First-principles data

GeRu2O5 (C2/c)
functional: DFT-r2SCAN
magnetic moment: 0.00 μB per atom

ScY₂N₃ (Pnma, No. 62)
functional: DFT-r2SCAN
magnetic moment: 0.00 μB per atom

BaAu2SiS4 (C2221)
functional: DFT-r2SCAN
magnetic moment: 0.00 μB per atom

Ta₃LiN₄ (Pnnm, No. 58)
functional: DFT-r2SCAN
magnetic moment: 0.00 μB per atom

TaSnAlO₆ (P4̄2₁m, No. 113)
functional: r²SCAN+rVV10
magnetic moment: 0.00 μB per atom

CoZn₂F₆ (Pbcn, No. 60)
functional: r²SCAN+U
remark: the magnetic order is undecided
magnetic moment: 0.33 μB per atom

CrZnN₂ (Pna2₁, No. 33)
functional: DFT-r2SCAN
magnetic moment: 0.50 μB per atom

ordered Ag₃AuTe₁.₇₅Se₀.₂₅ (R3, No. 146)
functional: DFT-r2SCAN
magnetic moment: 0.00 μB per atom

Fe3PtB2 (Amm2)
functional: r²SCAN+rVV10
magnetic moment: 0.00 μB per atom

PdNi₃Sb₃ (C2/c, No. 15)
functional: r²SCAN+rVV10
magnetic moment: 0.00 μB per atom

Mo₃Fe₇O₁₈ (Cmmm, No. 65)
functional: r²SCAN+U
magnetic moment: 0.14 μB per atom

BeY₂O₄ (Pnma, No. 62)
functional: DFT-r2SCAN
magnetic moment: 0.00 μB per atom

Fe₂Mg₈O₁₁ (C222, No. 21)
functional: DFT-r2SCAN
magnetic moment: 0.00 μB per atom

VZn2 (I4/mmm)
functional: DFT-r2SCAN
magnetic moment: 0.00 μB per atom

Gd₂NF₃ (Ibam, No. 72)
functional: DFT-r2SCAN
magnetic moment: 0.00 μB per atom

PdRh₆Mo (P6̄m2, No. 187)
functional: DFT-r2SCAN
magnetic moment: 0.00 μB per atom

Ge₂O (Immm, No. 71)
functional: r²SCAN+U
magnetic moment: 0.00 μB per atom

Sn₄As₂Se (I4/mmm, No. 139)
functional: r²SCAN+rVV10
magnetic moment: 0.00 μB per atom

antiperovskite Co₃FeN
functional: DFT-r2SCAN
magnetic moment: 1.60 μB per atom

Sc₂Zn₂O₅ (Pca2₁, No. 29)
functional: DFT-r2SCAN
magnetic moment: 0.00 μB per atom

TaMoCrC (P63mc)
functional: DFT-r2SCAN
magnetic moment: 0.00 μB per atom

Pd₅As₃ (I4̄3m, No. 217)
functional: r²SCAN+rVV10
magnetic moment: 0.00 μB per atom

ZrNbMoS5 (Cmc21)
functional: r²SCAN+rVV10
magnetic moment: 0.00 μB per atom

CuO (P4/mbm, No. 127)
functional: r²SCAN+U
magnetic moment: 0.25 μB per atom